DFT results

AlClF2/RuAl(100) (Al-terminated) | optB88-vdW//rev-vdW-DF2 (remark: the same calculation in rev-vdW-DF2 missed its lab check) | chemisorption or physisorption energy (negative if bound): -2.84 eV | formation energy relative to Al(s), HCl(g), HF(g) and H2(g): -6.66 eV
the gas-phase dissociative electron attachment e⁻ + NbOF → NbO⁻ + F | B2GP-PLYP-D3(BJ)//ωB97X-D3(BJ) (remark: not checked against measurements; spin-contaminated) | thermochemical reaction threshold ΔE(0 K): 4.77 eV
Gd in place of Hf paired with a vacancy of O at the 180° domain wall on (010) in polar orthorhombic (Pca21) Hf0.5Zr0.5O2, with the tetragonal pattern reversed and the polar layers in register, which is locally Pbca, cations ordered in planes that alternate along c, charge +1, defect at (0, 0, 0) and (0.25, -0.25, -0.25) of the non-polar parent's cell, 3-fold O site, one defect per 53 Å² of wall, wall moving with oxygen crossing the cation plane | r2SCAN+rVV10 (remark: not checked against measurements) | domain-wall propagation barrier in the absence of the defect, at equal wall area: 0.743 eV
monoclinic ZrO2(010) between TiN(001) electrodes with 5.5 more O per nm², O atom (bonded to 2 Ti at 1.93 to 2.07 Å and 1 Zr at 2.13 Å; 2.0 Å into the monoclinic ZrO2(010) from the electrode's outer plane) in a stack | r2SCAN ΔSCF (remark: atoms' shifts narrowly missed their lab check; one small model of the interface; the oxide's binding energies are probably too high) | O 1s core-level binding energy referenced to E_F and calibrated against one experimental peak: 529.73 eV
the first intermediate in the aqueous cleavage of the Zn-O bond of Zn(OH)(H2O)2-OIn(OH)2(H2O) (a cluster model of an oxide of In, Ga, Zn or Sn, such as IGZO or ITO) by oxalic acid, 3 further explicit waters, etchant at 1 mol/L, a path on which the metal first binds the new group; at this point: with the bond whole and a new group other than water on the metal | ωB97M-V/SMD//B3LYP-D4 | Wiberg bond index (WBI) for the Zn-O bond to the departing group: 0.16 | IAO charge on the central Zn atom: 1.58 e | partial charge on the leaving oxygen from intrinsic atomic orbital analysis: -1.01 e
interstitial H in amorphous In-Zn oxide (In:Zn = 1:3), mean over sites | DD-PBE0 (remark: a learned potential made the glass; not checked against measurements; leaves out levels buried in the valence band, so may be too shallow; some of its traps are shallow in r2SCAN, and may ionise in a larger cell) | filled Kohn-Sham defect level relative to the conduction band minimum (charge -1, as a hydroxyl beside two trapped electrons): -1.03 eV
aqueous [Co(C3H5NO2S)(H2O)3] complex, octahedral, quartet, ligand bound by 1 amine N, 1 carboxyl O and 1 thiol S; ligand, in any protonation state: L-cysteinate | B3LYP-D4/C-PCM with no outer waters | bond distance between the cobalt centre and the carboxyl O donor atom: 2.137 Å | Co–N(amine) bond length: 2.155 Å | bond length from Co to the ligand's thiol S: 2.365 Å | shortest cobalt–water bond length: 2.197 Å | length of the longest cobalt–water bond: 2.208 Å
anatase TiO2 with 1 B for Ti and 1 interstitial H in 8 formula units, lowest arrangement found, stress-free | HSE06 on r2SCAN+rVV10 geometries (remark: the same calculation in r2SCAN+rVV10 missed its lab check; these methods wrongly put other TiO2 phases below rutile) | relative phase energy E − E(rutile): -33.8 meV per formula unit
cubic aluminum arsenide, interstitial Zn (Zn_{i}) | DFT-r2SCAN | nearest-neighbour distance d_NN of Zn (neighbour: Al), charge 0: 2.53 Å
Cu2O/Cu(110) interface with fcc Cu and a thin melt-quenched Cu2O layer, layer areal density 39 atoms/nm², average of 2 samples, 108 Å² in-plane cell | r2SCAN + Boltzmann transport (remark: this method missed its lab check; a learned potential made the layer) | surface diffuseness 1 − p (0 = fully specular): 0.632 | direction-averaged (ρ − ρ_bulk)·d per surface of a thick film: 8.32 μΩ cm nm | resistivity size-effect coefficient per surface, Δρ × t, thick-film limit, transport along [1-10]: 7.92 μΩ cm nm | resistivity size-effect coefficient per surface, Δρ × t, thick-film limit, transport along [001]: 8.71 μΩ cm nm
ReO3⁻ formation through loss of neutral NH2 in DEA to gaseous ReO3(NH2) | B2GP-PLYP-D3(BJ)//ωB97X-D3(BJ) (remark: not checked against measurements) | thermochemical reaction threshold ΔE(0 K): 0.73 eV
TiN(111), with a full layer of O in the places of the next N, and H on one O in three, C atom (in C2H8N, which has no bond to the surface; bonded to 3 H and N; one of 2 alike) of reacted HNMe2 (turned into C2H8N (with H from the slab, with no bond to the surface)), coverage 1.08 per nm² | r2SCAN ΔSCF on r2SCAN+rVV10 geometries (remark: its lab check passed, but had no case like this; an idealized termination; other products may be lower; the hole is probably overscreened in this small cell; a charge-transfer final state, so the main line may lie higher) | C 1s core-level binding energy relative to E_F (calibrated against one experimental peak): 287.87 eV
oxygen vacancy near the Al2O3/GaN(0001) interface, 1.1 Å into amorphous Al2O3 from interface 2 (N face, (000-1), of GaN), site bonded to 3 Al | DFT-r2SCAN (remark: one site in one model; a nearby site is lower; a lower state of another sort isn't counted; the defect moves or rebonds away from this site; a lower structure may be missing; the same calculation in HSE06 missed its lab check) | effective correlation energy U for defect charge q = +1: 0.11 eV
the gas-phase dissociative ionization e⁻ + CS2 → CS + S⁺ + 2 e⁻ | ωB97M-V//ωB97X-D3(BJ) (remark: not checked against measurements) | thermochemical reaction threshold ΔE(0 K): 14.97 eV
gas-phase protolysis Rh(acac)3 + HI → Rh(acac)2I + Hacac, Hacac: acetylacetone (enol), acac: acetylacetonate | transition-state theory with Eckart tunneling on r2SCAN-D4//ωB97X-D3(BJ) (remark: the same calculation in ωB97M-V missed its lab check on rates) | log10 of the bimolecular rate constant in cm³/(molecule·s) at 100 °C (high-pressure limit): -23.8 | log10 of the bimolecular rate constant in cm³/(molecule·s) at 200 °C (high-pressure limit): -21.6 | log10 of the bimolecular rate constant in cm³/(molecule·s) at 300 °C (high-pressure limit): -20.1 | log10 of the bimolecular rate constant in cm³/(molecule·s) at 400 °C (high-pressure limit): -19.1
clean Si(001)-2×1 treated in a periodic cell of four dimers, reaction Ge2H6(g) → GeH3* + GeH3* (dissociative adsorption; the two halves go to facing atoms of two dimer rows) at whichever two nearby dimer atoms give the lowest path (bare Si and bare Si), 1.18 nm² slab cell | r2SCAN+rVV10 (remark: not checked against measurements; a state with two lone dangling bonds may have a lower, spin-polarized form; its electronic state is in doubt) | energy of the product relative to the separated reactants: -2.27 eV
amorphous Al2O3 (7.2 F nm⁻²), reaction Al* + 3 F* + 2 H(Me2amd)(g) → Al vacancy + AlF(Me2amd)2(g) + 2 HF(g) (Me2amd = N,N'-dimethylacetamidinate) at a top Al atom (originally bonded to 2 O and 2 F), lateral cell area of 1.11 nm² | ωB97M-V//r2SCAN+rVV10 (remark: r2SCAN+rVV10 missed its lab check on which materials etch; one patch of a glass that a learned potential made; the surface is metastable, as it has a lower form) | overall reaction energy per atom removed: 3.37 eV
cubic zinc-blende Al0.67Sc0.33N with 4.17% of the cations substituted by Zn and 4.17% by Ti, cell and ions relaxed to zero stress, single Al28Sc16Ti2Zn2N48 SQS cell | DFT (LDA) (remark: not checked against measurements) | energy relative to the wurtzite phase: 108.8 meV per formula unit
neutral He atom interacting with a neutral Si atom in vacuum, lowest electronic state found, relative to the separated-atom limit | scalar-relativistic Hartree-Fock (remark: not checked against measurements) | interaction energy at a separation of 2 Å: 0.350 eV | interaction energy at a separation of 2.2 Å: 0.199 eV | interaction energy at a separation of 2.4 Å: 0.110 eV | interaction energy at a separation of 2.6 Å: 0.058 eV
transition state of the gas-phase ligand exchange Ni(CH2CHCH2)Cp + AlCl3 → Ni(CH2CHCH2)Cl + AlCpCl2, step 1 of 2 on the singlet surface | ωB97X-D3(BJ) | magnitude of ν_imag: 96 cm-1 | total Hirshfeld charge of the reactant 1 fragment: 0.32 e
gas-phase reaction Ir(thd)(chd) → Ir(thd) + chd, chd: 1,3-cyclohexadiene, thd: 2,2,6,6-tetramethyl-3,5-heptanedionato | PBE0-D3(BJ) (remark: not checked against measurements) | bond dissociation enthalpy at 298 K: 414.8 kJ/mol | reaction entropy change at 298 K, 1 bar: 197 J/(mol K)
initially bare AlN(10-10), after replacing 6.5 N per nm² by 3 F each, 0.93 nm² cell | r2SCAN+rVV10 (remark: a rebuilt layer, which a real surface needn't reach) | initial mean Bader charge on lifted surface Al with 4 bonds to added F: 2.43 e | average Bader atomic charge after the modification, for lifted surface Al bonded to 4 of the added F: 2.61 e
gas-phase reaction WOCl4(NHMe2) → WOCl4 + HNMe2 | a collision-limit estimate on PBE0-D3(BJ) (remark: not checked against measurements) | log10 of an upper bound on the high-pressure rate constant in s⁻¹ at 200 °C: 8.2 | log10 of an upper bound on the high-pressure rate constant in s⁻¹ at 300 °C: 10.0 | log10 of an upper bound on the high-pressure rate constant in s⁻¹ at 400 °C: 11.3
Si-C bond-breaking step in wet etching of low-k SiCOH (modeled by the SiF3-CH3 cluster) by HF in water, 4 additional explicit water molecules, 1 M etchant, associative mechanism | B3LYP-D4/C-PCM (remark: this method missed its lab check) | rise in G at 25 °C evaluated between the same two points as the ωB97M-V barrier: 158.5 kJ/mol